RPBE//rev-vdW-DF2 predicts that the reaction Ir(EtCp)(chd)(g) → Ir(s) + cyclo[C(CHCH3)CHCHCHCH](g) + C6H6(g) + 3/2 H2(g) (chd: 1,3-cyclohexadiene) (remark: this method missed its lab check, putting depositions too far uphill) has a ΔE_el for the reaction of 0.16 eV, a Gibbs reaction energy at 200 °C, all gases at 1 bar each of -2.00 eV, a Gibbs reaction energy at 300 °C, all gases at 1 bar each of -2.37 eV and a Gibbs reaction energy at 400 °C, all gases at 1 bar each of -2.74 eV. RPBE//rev-vdW-DF2 predicts that the reaction 5 Ti(CH3CH(CH3)O)4(g) + 3 SiCl4(g) → Ti5Si3(s) + 20 CH3C(CH3)O(g) + 4 H2(g) + 12 HCl(g) (remark: this method missed its lab check, putting depositions too far uphill) has a ΔE_el for the reaction of 31.99 eV, a Gibbs reaction energy at 200 °C, all gases at 1 bar each of 7.33 eV, a Gibbs reaction energy at 300 °C, all gases at 1 bar each of 2.92 eV and a Gibbs reaction energy at 400 °C, all gases at 1 bar each of -1.49 eV. RPBE//rev-vdW-DF2 gives the net deposition reaction 5 Ti(C6H6)2(gas) + 2 Si2Cl6(gas) + 6 H2(gas) = Ti5Si4(solid) + 10 C6H6(gas) + 12 HCl(gas) (remark: this method missed its lab check, putting depositions too far uphill) a ΔE_el for the reaction of -1.14 eV, a Gibbs reaction energy at 200 °C, all gases at 1 bar each of -7.22 eV, a Gibbs reaction energy at 300 °C, all gases at 1 bar each of -8.49 eV and a Gibbs reaction energy at 400 °C, all gases at 1 bar each of -9.74 eV. rev-vdW-DF2 gives the reaction Ti(N(CH3)2)4(g) + 1/3 Si3H8(g) → TiSi(s) + 4 CH3NCH2(g) + 10/3 H2(g) (remark: this method missed its lab check, putting depositions too far uphill) a ΔE_el for the reaction of 4.81 eV, a Gibbs reaction energy at 200 °C, all gases at 1 bar each of 0.29 eV, a Gibbs reaction energy at 300 °C, all gases at 1 bar each of -0.50 eV and a Gibbs reaction energy at 400 °C, all gases at 1 bar each of -1.29 eV. optB88-vdW//rev-vdW-DF2 gives the reaction Ti(CH3)Cl3(g) + Si2H6(g) → TiSi2(s) + H2(g) + CH4(g) + 3 HCl(g) (remark: this method missed its lab check, putting depositions too far uphill) a ΔE_el for the reaction of 1.35 eV, a Gibbs reaction energy at 200 °C, all gases at 1 bar each of -0.08 eV, a Gibbs reaction energy at 300 °C, all gases at 1 bar each of -0.38 eV and a Gibbs reaction energy at 400 °C, all gases at 1 bar each of -0.68 eV. optB88-vdW//rev-vdW-DF2 predicts that the reaction MoO2Cl2(g) + 3/2 H2(g) + NH3(g) → MoN(s) + 2 HCl(g) + 2 H2O(g) (remark: this method missed its lab check, putting depositions too far uphill) has a ΔE_el for the reaction of 0.47 eV, a Gibbs reaction energy at 200 °C, all gases at 1 bar each of 0.26 eV, a Gibbs reaction energy at 300 °C, all gases at 1 bar each of 0.20 eV and a Gibbs reaction energy at 400 °C, all gases at 1 bar each of 0.15 eV. r²SCAN+rVV10//rev-vdW-DF2 gives the reaction Ru(acac)2(CO)2(g) + 25/3 O3(g) → Ru(s) + 12 CO2(g) + 7 H2O(g) (acac: acetylacetonate) (remark: this method missed its lab check, putting depositions too far uphill) a ΔE_el for the reaction of -65.45 eV, a Gibbs reaction energy at 200 °C, all gases at 1 bar each of -71.54 eV, a Gibbs reaction energy at 300 °C, all gases at 1 bar each of -72.86 eV and a Gibbs reaction energy at 400 °C, all gases at 1 bar each of -74.15 eV. optB88-vdW//rev-vdW-DF2 predicts that the reaction NiCp(NO)(g) + 2 SiH4(g) → NiSi2(s) + 1/2 CpH(g) + 5/4 C2H4(g) + NH3(g) + H2O(g) (remark: this method missed its lab check, putting depositions too far uphill) has a ΔE_el for the reaction of -4.36 eV, a Gibbs reaction energy at 200 °C, all gases at 1 bar each of -4.37 eV, a Gibbs reaction energy at 300 °C, all gases at 1 bar each of -4.48 eV and a Gibbs reaction energy at 400 °C, all gases at 1 bar each of -4.60 eV. RPBE//rev-vdW-DF2 gives the deposition of MoSi2(s) from MoCl4(g) and 10 SiH2Cl2(g), releasing 8 SiHCl3(g) and 6 H2(g) (remark: this method missed its lab check, putting depositions too far uphill) a ΔE_el for the reaction of -3.59 eV, a Gibbs reaction energy at 200 °C, all gases at 1 bar each of -4.60 eV, a Gibbs reaction energy at 300 °C, all gases at 1 bar each of -4.77 eV and a Gibbs reaction energy at 400 °C, all gases at 1 bar each of -4.95 eV. rev-vdW-DF2 predicts that the reaction WH2Cp2(g) + 20 O3(g) → W(s) + 10 CO2(g) + 6 H2(g) + 20 O2(g) (remark: this method missed its lab check, putting depositions too far uphill) has a ΔE_el for the reaction of -67.10 eV, a Gibbs reaction energy at 200 °C, all gases at 1 bar each of -77.39 eV, a Gibbs reaction energy at 300 °C, all gases at 1 bar each of -79.44 eV and a Gibbs reaction energy at 400 °C, all gases at 1 bar each of -81.45 eV. rev-vdW-DF2 predicts that the reaction Cu(hfac)2(g) + [AlI3]2(g) + 21/2 H2(g) → CuAl(s) + Al(hfac)I2(g) + CH3CCH(g) + C2H4(g) + 2 H2O(g) + 6 HF(g) + 4 HI(g) (hfac: hexafluoroacetylacetonate) (remark: this method missed its lab check, putting depositions too far uphill) has a ΔE_el for the reaction of -1.26 eV, a Gibbs reaction energy at 200 °C, all gases at 1 bar each of -3.21 eV, a Gibbs reaction energy at 300 °C, all gases at 1 bar each of -3.81 eV and a Gibbs reaction energy at 400 °C, all gases at 1 bar each of -4.39 eV. r²SCAN+rVV10//rev-vdW-DF2 predicts that the reaction Co(EtCp)2(g) + 5 CH3OH(g) → Co(s) + 7 C2H4(g) + 5 HCHO(g) (remark: this method missed its lab check, putting depositions too far uphill) has a ΔE_el for the reaction of 8.66 eV, a Gibbs reaction energy at 200 °C, all gases at 1 bar each of 3.22 eV, a Gibbs reaction energy at 300 °C, all gases at 1 bar each of 2.27 eV and a Gibbs reaction energy at 400 °C, all gases at 1 bar each of 1.32 eV. rev-vdW-DF2 predicts that the overall Ni(s) deposition reaction from NiCl2(g) and HCHO(g), releasing CO(g) and 2 HCl(g) (remark: this method missed its lab check, putting depositions too far uphill) has a ΔE_el for the reaction of -1.01 eV, a Gibbs reaction energy at 200 °C, all gases at 1 bar each of -1.64 eV, a Gibbs reaction energy at 300 °C, all gases at 1 bar each of -1.74 eV and a Gibbs reaction energy at 400 °C, all gases at 1 bar each of -1.84 eV. RPBE//rev-vdW-DF2 predicts that the reaction 3 MoO2Br2(g) + 4 N2H4(g) → Mo(s) + 2 MoOBr3(g) + 4 H2(g) + 4 N2(g) + 4 H2O(g) (remark: this method missed its lab check, putting depositions too far uphill) has a ΔE_el for the reaction of -0.81 eV, a Gibbs reaction energy at 200 °C, all gases at 1 bar each of -6.65 eV, a Gibbs reaction energy at 300 °C, all gases at 1 bar each of -7.62 eV and a Gibbs reaction energy at 400 °C, all gases at 1 bar each of -8.60 eV. optB88-vdW//rev-vdW-DF2 predicts that the reaction 3 Mo(N(CH3)2)4(g) + SiHCl3(g) → Mo3Si(s) + 12 CH3NCH2(g) + 5 H2(g) + 3 HCl(g) (remark: this method missed its lab check, putting depositions too far uphill) has a ΔE_el for the reaction of 11.39 eV, a Gibbs reaction energy at 200 °C, all gases at 1 bar each of -1.80 eV, a Gibbs reaction energy at 300 °C, all gases at 1 bar each of -4.12 eV and a Gibbs reaction energy at 400 °C, all gases at 1 bar each of -6.46 eV. optB88-vdW//rev-vdW-DF2 gives the reaction 4/3 ScSi(s) + SiCl4(g) → 4/3 ScCl3(s) + 7/3 Si(s) (remark: not checked against measurements) a ΔE_el for the reaction of -4.25 eV, a Gibbs reaction energy at 200 °C, all gases at 1 bar each of -3.38 eV, a Gibbs reaction energy at 300 °C, all gases at 1 bar each of -3.21 eV and a Gibbs reaction energy at 400 °C, all gases at 1 bar each of -3.04 eV. RPBE//rev-vdW-DF2 gives the reaction 1/2 [Cu(iPr-amd)]2(g) + 1/2 [Al(N(CH3)2)3]2(g) → Cu(s) + Al(N(CH3)2)2(iPr-amd)(g) + CH3NCH2(g) + 1/2 H2(g) (iPr-amd: N,N'-diisopropylacetamidinate) (remark: this method missed its lab check, putting depositions too far uphill) a ΔE_el for the reaction of -0.09 eV, a Gibbs reaction energy at 200 °C, all gases at 1 bar each of -1.62 eV, a Gibbs reaction energy at 300 °C, all gases at 1 bar each of -1.89 eV and a Gibbs reaction energy at 400 °C, all gases at 1 bar each of -2.17 eV. optB88-vdW//rev-vdW-DF2 gives the reaction CoH(PF3)4(g) + 2 SiH3N(CH3)2(g) → CoSi2(cr) + 4 PF3(g) + 2 CH3NCH2(g) + 9/2 H2(g) (remark: this method missed its lab check, putting depositions too far uphill) a ΔE_el for the reaction of 3.51 eV, a Gibbs reaction energy at 200 °C, all gases at 1 bar each of -2.12 eV, a Gibbs reaction energy at 300 °C, all gases at 1 bar each of -3.14 eV and a Gibbs reaction energy at 400 °C, all gases at 1 bar each of -4.15 eV.